{"formula": "the aqueous equilibrium [Ni(H2O)6]²⁺ + H3SiO4⁻ ⇌ [Ni(H3SiO4)(H2O)5]⁺ + H2O", "case": "ligand, in any protonation state: silicate", "xc": "PBE0-D3(BJ)/SMD//B3LYP-D4 with no outer waters", "remark": "the same calculation in ωB97M-V/SMD missed its lab check; the method's mean absolute error on like measurements is 8.8 log units", "log₁₀ K_bind (25 °C)": 10.8}
{"formula": "the aqueous equilibrium [Cu(H2O)6]²⁺ + C5H7NO4²⁻ ⇌ [Cu(C5H7NO4)(H2O)3] + 3 H2O", "case": "ligand, in any protonation state: L-glutamate", "xc": "ωB97M-V/C-PCM//B3LYP-D4 with no outer waters", "remark": "the same calculation in ωB97M-V/SMD missed its lab check", "log₁₀ K_bind (25 °C)": 31.0}
{"formula": "formation of [Sn(NH₃)₅]²⁺ from [Sn(NH₃)₄]²⁺ and NH₃ in water", "xc": "r2SCAN-D4/SMD//B3LYP-D4 with 12 explicit outer waters", "remark": "the same calculation in ωB97M-V/SMD missed its lab check; the method's mean absolute error on like measurements is 1.9 log units", "log₁₀ K_bind (25 °C)": 1.8}
{"formula": "the aqueous equilibrium [Mn(NH3)(H2O)6]²⁺ + NH3 ⇌ [Mn(NH3)2(H2O)4]²⁺ + 2 H2O", "xc": "ωB97M-V/C-PCM//B3LYP-D4 with no outer waters", "remark": "the same calculation in ωB97M-V/SMD missed its lab check", "log₁₀ K_bind (25 °C)": 6.8}